Calculated properties

| Crystal | Symmetry | System | Theory | Formation energy from the elements [eV atom⁻¹] | experiment |
|---|---|---|---|---|---|
| rhombohedral Li2Ca2S3 | R-3m | - | r²SCAN+rVV10 | -2.06 | - |
| rhombohedral NaSnS2 | R-3m | - | r²SCAN+rVV10 | -0.83 | - |
| orthorhombic Li2CoF4 | Cmmm | - | r²SCAN+U | -2.75 | - |
| ScO(OH) | P63mc | no spin | r²SCAN+D4 | -2.82 | ScO(OH) (orthorhombic): formation enthalpy -1093.3 kJ/mol, or -2.8328 eV/atom (298 K) |
| monoclinic Cs2Rb2MoO5 | C2 | - | r2SCAN | -1.97 | - |
| rhombohedral BaSi(BO3)2 | R-3 | - | HSE06 | -2.76 | - |
| orthorhombic NaCuHfSe3 | Cmcm | - | HSE06 | -1.21 | - |
| tetragonal La2HgTe | I4/mmm | - | r²SCAN+rVV10 | -0.99 | - |
| tetradymite-type Bi2Te2Se | - | - | r²SCAN+D4 | -0.35 | formation enthalpy -112 kJ/mol, or -0.232 eV/atom |
| O3-NaScO2 | R-3m | - | PBEsol | -2.92 | - |
| SrCa2Cd | Cmcm | - | PBEsol | -0.17 | - |
| AlICl4 | C2/c | - | rev-vdW-DF2 | -1.19 | - |
| monoclinic ScBr2O4(ClO2) | C2 | - | LDA | -0.86 | - |
| orthorhombic La4InAl3 | Amm2 | - | PBE | -0.41 | - |
| MgCd5Zn2 | Amm2 | - | r2SCAN | 0.04 | - |
| MgCu2Ge | Fm-3m | - | r2SCAN | 0.01 | - |